Calculated properties

| Compound | Symmetry | Method | Result |
|---|---|---|---|
| RbTlSiS3 | C2/m | r²SCAN+rVV10 | ∂E_g/∂p -129 meV/GPa; computed volumetric deformation potential of the energy gap 2.60 eV; computed rate of change of the minimum vertical gap with the natural logarithm of volume 2.76 eV; bulk modulus 20.1 GPa |
| La2Zn4In3Ga | P-4m2 | DFT-r2SCAN | density of electronic states at ε_F 0.30 per eV per atom |